Calculated properties

The (0 0 1) facet of As1 P1 Rh1 (P21/c, monoclinic) (11.0 Å thick) was studied in optB86b-vdW, where its work function equals 5.05 eV.

A neutral Ni vacancy in LaNiRhSn2 (P4/nmm) (30-atom cell, from the pure elements) was studied in HSE06 (remark: doubtful: it includes the strain energy of another functional's geometry), where its formation energy equals 0.99 eV.

The point defect F(O) (4-fold site) in scandium hafnium niobium oxide ScHf2NbO8 (C2, monoclinic) (1 out of 16) was studied in r²SCAN+rVV10 (remark: doubtful: it includes the strain energy of another functional's geometry), where its substitution energy equals 0.21 eV.

Within AM05, the point defect V(W)⁰ (next to 3 Mo and 5 W) in W4Mo3 intermetallic (C2/m, monoclinic) (28-atom simulation cell) is found to have a density of states within about 0.4 eV of the Fermi level of 0.547 states/eV per atom.

The point defect Hg(Al) in sodalite-type Ca4Al6O13 (1 out of 12) was studied in WC, where its net spin moment of the cell equals 1 μB and its largest spin moment on one atom equals 0.158 μB.

Within HSE06, F substituting for O in AgZn2AlO4 (I-42m) (1 in 20) is found to have a calculated widest gap near the Fermi level of 1.682 eV and a calculated gap between filled and empty levels of 0.000 eV.

Within PBEsol, Ta substituting for Nb (site 1 of 2) in Nb4ZnAlC2 (P-6m2) (1 in 16) is found to have a density of states within about 0.4 eV of the Fermi level of 0.432 states/eV per atom.

W substituting for Zn in LiNbO3-type ZnTiO3 (R3c) (1 in 8) was studied in PBEsol, where its substitution energy equals 1.66 eV.

Within HSE06, the (1 1 0) facet of Mn2CoZn intermetallic (P4mm, tetragonal) (4.0 Å thick) (remark: doubtful: it includes the strain energy of another functional's geometry) is found to have a surface energy of 0.54 J/m².

Within MACE-MPA-0 (machine-learned potential), Ir2Ni12CuAg (Cmmm) is found to have a transverse speed of sound in a polycrystal of 2.800 km/s and an elastic Debye temperature of 408.4 K.

The point defect N(S) (next to 2 Mo and 1 Ta) in a sheet of Mo1 S2 Se2 Ta1 (1 out of 12) was studied in PET-OMAD-S (machine-learned potential), where its substitution energy equals 1.47 eV.

Within r2SCAN, the (11-20) surface of La3As2S (P-3m1) (12.8 Å film) is found to have a mean distance to the nearest neighbour of 2.958 Å, a distance between the film's outermost nuclei of 10.86 Å and a shortest distance between two atoms of 2.867 Å.

PdAuIn intermetallic (R-3m, rhombohedral) was studied in HSE06 (remark: doubtful: it includes the strain energy of another functional's geometry), where its formation energy equals -0.37 eV per atom.

Within PBEsol, B1 Ba1 Bi1 O4 (C2/m, monoclinic) is found to have a formation energy of -2.26 eV per atom.

Within r2SCAN, the point defect V(Ga)⁰ in yttrium gallium aluminum nitride YGa2AlN4 (Pmm2, orthorhombic) (32-atom host supercell, chemical potentials taken from the elemental phases) is found to have a formation energy of 6.48 eV.

The point defect Pt(Ir) (next to 12 Ir) in CrIr7 intermetallic (Fm-3m, cubic) (1 out of 28) was studied in HSE06, where its density of states within about 0.4 eV of the Fermi level equals 0.617 states/eV per atom, its spin polarisation near the Fermi level equals 15.45 % and its largest spin moment on one atom equals 3.094 μB.

Bi substituting for Sn (site 1 of 2) in Ni15Sn4Sb (P4/mmm) (12.5% Bi) was studied in r2SCAN (remark: doubtful: the average over energy may be far from the value at the Fermi level itself, and can even change the other way), where its density of states within about 0.4 eV of the Fermi level equals 0.618 states/eV per atom.

The (0 1 0) facet of platinum boride Pt2B (Fddd, orthorhombic) (10.7 Å thick) was studied in PBEsol, where its density of states within about 0.2 eV of the Fermi level equals 0.379 states/eV per atom.

Ru2AgNi3 (Pm) was studied in PBEsol, where its volume equals 12.6 Å³ per atom.

The point defect Sb(Se) in S2 Se1 Te1 Zn4 (I-4, tetragonal) (1 out of 5) was studied in HSE06, where its calculated widest gap near the Fermi level equals 1.295 eV, its calculated gap between filled and empty levels equals 0.820 eV, its net spin moment of the cell equals 1 μB and its largest spin moment on one atom equals 0.272 μB.

The point defect In(Ga) (site 4 of 4) in As1 Ga8 P7 (Fmm2, orthorhombic) (1 out of 24) was studied in r2SCAN, where its lattice constant a equals 7.779 Å, its lattice constant b equals 15.54 Å, its lattice constant c equals 10.99 Å, its mean distance from the doped site to its 4 nearest neighbours equals 2.513 Å and its change in volume per atom equals 1.098 %.

The (0 0 1) facet of lanthanum vanadium oxide LaVO4 (I41/a, tetragonal) (11.9 Å thick) was studied in r²SCAN+SOC (remark: doubtful: it includes the strain energy of another functional's geometry), where its surface energy equals 0.73 J/m².

Within HSE06, the (0 1 0) facet of C3 Si2 W1 (Imm2, orthorhombic) (19.1 Å thick) is found to have a work function of 5.37 eV.

the tungsten boride WB2 (R-3m, rhombohedral) was studied in BLYP, where its density of states within about 0.2 eV of the Fermi level equals 0.303 states/eV per atom.

Within HSE06, the point defect V(W)⁰ in h-WO3 (P63/mcm, hexagonal) (24-atom simulation cell) is found to have a calculated widest gap near the Fermi level of 1.644 eV, a calculated gap between filled and empty levels of 1.644 eV, a net spin moment of the cell of 4 μB and a largest spin moment on one atom of 0.827 μB. In the lab, undoped WO3 (P21/c) shows a band gap of 2.7 eV.

Within PBEsol+DMFT, the point defect V(Ag)⁰ (site 1 of 2) in iron silver zinc oxide FeAg2ZnO4 (P2/m, monoclinic) (32-atom simulation cell) is found to have a largest lasting moment of a d shell in the paramagnet of 3.806 μB and a largest instantaneous moment of a d shell of 3.931 μB.

Ce substituting for La in LaCo2 (P6/mmm) (1 in 8) was studied in PBEsol (remark: doubtful), where its lattice constant a equals 3.880 Å, its lattice constant c equals 4.127 Å, its mean distance from the doped site to its 12 nearest neighbours equals 3.010 Å and its change in volume per atom equals -1.225 %.

The (1 0 1) facet of CaSc4Zn5 intermetallic (P4/mmm, tetragonal) (9.9 Å thick) was studied in r²SCAN+rVV10, where its work function equals 3.53 eV.

The (0 0 1) facet of barium indium oxide Ba2In2O5 (C2/m, monoclinic) (5.9 Å thick) was studied in PBEsol, where its surface energy equals 1.13 J/m².

The point defect Cr(V) in VMo7 intermetallic (P4/mmm, tetragonal) (1 out of 4) was studied in SevenNet-l3i5 (machine-learned potential), where its substitution energy equals 0.26 eV.

Within r2SCAN, TiRu3Al2 intermetallic (P4/mmm, tetragonal) is found to have a lattice constant a of 3.026 Å and a lattice constant c of 8.956 Å.

A two-dimensional structure of gamma-PdCl2 (P21/c, monoclinic) (number of layers: 4) was studied in r²SCAN+rVV10, where its electron affinity equals 5.74 eV.